Calculated properties

Q: What does hybrid DFT (HSE06) give for CaMg3O12 (#5)?
A: The energy of mixing from CaO3 and MgO3 in the Aea2 structure is -4.441 meV/atom.